Crystal; Case; Functional; Center-to-ligand d_min(Nb–F) [Å]; Longest centre–ligand distance r_max(Nb–F) [Å]; R_Nb–N [Å]; θ_min(F–Nb–F) [deg]; ∠(F–Nb–F)_max [deg]; Smallest angle between Nb–F and Nb–N bonds at the same Nb atom [deg]
gaseous NbF5(py); name: pentafluoro(pyridine)niobium; ωB97X-D3(BJ); 1.847; 1.877; 2.311; 88; 163; 81
gaseous NbF5(NCMe); name: (acetonitrile)pentafluoroniobium; ωB97X-D3(BJ); 1.836; 1.872; 2.331; 89; 162; 81